Calculated properties

We ran PBEsol on SrCaO4 (No. 12) and found that its hole effective mass m_h* harmonically averaged over directions is 1.256 mₑ, its G_Hill is 34.31 GPa, its E_Hill is 89.98 GPa, its polycrystalline Poisson's ratio ν (Hill average) is 0.311 and its longitudinal acoustic velocity (polycrystalline average) is 5.649 km s⁻¹.
When CsAuH3 (No. 139) is calculated with r²SCAN, the hole effective mass m_h* harmonically averaged over directions is 0.626 mₑ.
We ran HSE06 on TlZnCl3 (No. 12) (remark: doubtful) and found that its hole effective mass m_h* harmonically averaged over directions is 1.683 mₑ.
We ran rev-vdW-DF2 on NbV3O10 (No. 6) and found that its hole effective mass m_h* harmonically averaged over directions is 2.936 mₑ and its mixing enthalpy with respect to P21/m V2O5 and P21/m Nb2O5 is 12.63 meV atom⁻¹.
We ran optPBE-vdW on Rb2ZrCl4Br2 (No. 12) (remark: doubtful) and found that its hole effective mass m_h* harmonically averaged over directions is 2.973 mₑ.
When a sheet of In7GaSe5S3 (Pm) (2 layers) is calculated with r²SCAN+rVV10, the hole effective mass m_h* harmonically averaged over directions is 3.592 mₑ.
When Ca4MgTe5 (R-3m) is calculated with r²SCAN, the hole effective mass m_h* harmonically averaged over directions is 0.396 mₑ.
When HfSHBr (No. 160) is calculated with PBEsol, the hole effective mass m_h* harmonically averaged over directions is 0.841 mₑ.
When RbLi2AsCl6 (No. 148) is calculated with PBEsol (remark: doubtful), the hole effective mass m_h* harmonically averaged over directions is 3.547 mₑ.
We ran PBEsol on Ga2Al3N5 (No. 44) and found that its hole effective mass m_h* harmonically averaged over directions is 0.888 mₑ, its G_Hill is 113.7 GPa, its E_Hill is 286.1 GPa, its polycrystalline Poisson's ratio ν (Hill average) is 0.258, its Vickers hardness H_V from an empirical formula is 17.17 GPa and its longitudinal acoustic velocity (polycrystalline average) is 8.843 km s⁻¹.
When Cs2SrSnGeSe4 (Cm) is calculated with PBEsol+D3(BJ) (remark: doubtful), the hole effective mass m_h* harmonically averaged over directions is 0.523 mₑ.
When SnSeO5 (No. 15) is calculated with r²SCAN (remark: doubtful), the hole effective mass m_h* harmonically averaged over directions is 3.072 mₑ.
When Hg2GeSiP4 (I-4) is calculated with BEEF-vdW, the hole effective mass m_h* harmonically averaged over directions is 0.112 mₑ.
We ran TASK on Cs3Bi3S3TeSe2 (No. 8) (remark: doubtful) and found that its hole effective mass m_h* harmonically averaged over directions is 0.942 mₑ.
We ran LDA on HfSn2SiO8 (No. 71) and found that its hole effective mass m_h* harmonically averaged over directions is 1.610 mₑ.
When Pb5S2Se3 (No. 71) is calculated with LDA (remark: doubtful), the hole effective mass m_h* harmonically averaged over directions is 0.111 mₑ.
When a sheet of Ga2SeS (No. 44) (layer count 2) is calculated with r²SCAN, the hole effective mass m_h* harmonically averaged over directions is 3.497 mₑ.
We ran r²SCAN+D3(BJ) on Sb3AsS6 (No. 11) and found that its hole effective mass m_h* harmonically averaged over directions is 0.600 mₑ.
When InGa5TeSeS4 (No. 8) is calculated with rev-vdW-DF2, the hole effective mass m_h* harmonically averaged over directions is 0.302 mₑ and the mixing enthalpy with respect to Cm InGa5TeSe5 and Cm InGa5TeS5 is -2.833 meV atom⁻¹.
When BeCdSe2 (Pmn21) is calculated with HSE06 (remark: doubtful), the hole effective mass m_h* harmonically averaged over directions is 0.718 mₑ.
We ran PBEsol on K2CdSnS4 (No. 5) and found that its hole effective mass m_h* harmonically averaged over directions is 0.867 mₑ, its G_Hill is 9.85 GPa, its E_Hill is 25.87 GPa, its polycrystalline Poisson's ratio ν (Hill average) is 0.313 and its longitudinal acoustic velocity (polycrystalline average) is 3.340 km s⁻¹.
We ran PBEsol on CsRbK2Pt2Te4 (No. 5) (remark: doubtful) and found that its hole effective mass m_h* harmonically averaged over directions is 0.899 mₑ.
We ran PBEsol on Ac4Se2TeSH4 (No. 12) and found that its hole effective mass m_h* harmonically averaged over directions is 0.923 mₑ and its mixing enthalpy with respect to P-3m1 Ac2SeTeH2 and P-3m1 Ac2SeSH2 is 25.31 meV atom⁻¹.
We ran r²SCAN+D3(BJ) on a sheet of ScBiSb2Se6 (No. 8) (thickness 1 layer) and found that its hole effective mass m_h* harmonically averaged over directions is 0.918 mₑ.
When AgBS2 (No. 122) is calculated with HLE17, the hole effective mass m_h* harmonically averaged over directions is 1.014 mₑ.
We ran vdW-DF-C09 on K2MnCl4Br2 (No. 139) (remark: doubtful) and found that its hole effective mass m_h* harmonically averaged over directions is 1.382 mₑ.
When AlB7Sb8 (Imm2) is calculated with PBEsol (remark: doubtful: the gap is so narrow that the bands may be inverted), the hole effective mass m_h* harmonically averaged over directions is 0.242 mₑ.
We ran r²SCAN on Rb4IrO4 (No. 87) (remark: not the ground state; doubtful) and found that its hole effective mass m_h* harmonically averaged over directions is 5.682 mₑ.
When MgCd3S2Te2 (No. 8) is calculated with TM (remark: doubtful), the hole effective mass m_h* harmonically averaged over directions is 0.311 mₑ.
When a sheet of Bi2SSeI2 (No. 6) (layer count 3) is calculated with LDA, the hole effective mass m_h* harmonically averaged over directions is 1.035 mₑ.
We ran r²SCAN on BaGaAlSe4 (No. 125) (remark: doubtful) and found that its hole effective mass m_h* harmonically averaged over directions is 0.656 mₑ.
We ran PBEsol on CsK2I2Br (No. 65) (remark: doubtful) and found that its hole effective mass m_h* harmonically averaged over directions is 1.026 mₑ.